Calculated properties

[DFT (r2SCAN)] Sr4BiOsV6O22 in P1: density = 4.98 g/cm³, energy above competing phases = 31 meV/atom, cohesive energy = 5.81 eV/atom
[DFT (r2SCAN)] MgCu₂Ga₃ in Immm, no. 71: density = 6.43 g/cm³, energy above competing phases = 57 meV/atom, cohesive energy = 3.12 eV/atom, states at Fermi level = 0.28 per eV per atom
[DFT (r2SCAN)] CuP2 in P21/c: density = 4.35 g/cm³, energy above competing phases = -23 meV/atom, cohesive energy = 3.72 eV/atom; vs expt.: density = 4.2 g/cm³
[DFT (r2SCAN)] ScNb2O6 in P21/c: density = 5.08 g/cm³, energy above competing phases = 46 meV/atom, cohesive energy = 6.90 eV/atom, states at Fermi level = 0.33 per eV per atom
[DFT (r2SCAN)] Zr₄Cu₂N in Fd3̄m, no. 227: density = 7.25 g/cm³, energy above competing phases = -1 meV/atom, cohesive energy = 5.77 eV/atom, states at Fermi level = 0.68 per eV per atom
[r2SCAN+rVV10] Li₂ZrI₆ in P3̄1m, no. 162: density = 4.70 g/cm³, energy above competing phases = -20 meV/atom, cohesive energy = 3.21 eV/atom
[r2SCAN+rVV10] Sr₂GeSe₄ in Ama2, no. 40: density = 4.64 g/cm³, energy above competing phases = -12 meV/atom, cohesive energy = 4.18 eV/atom; vs expt.: density = 4.66 g/cm³ (orthorhombic, calculated from lattice parameters)
[r2SCAN+rVV10] Bi₃O₂S₃ in I4/mmm, no. 139: density = 7.63 g/cm³, energy above competing phases = 31 meV/atom, cohesive energy = 3.66 eV/atom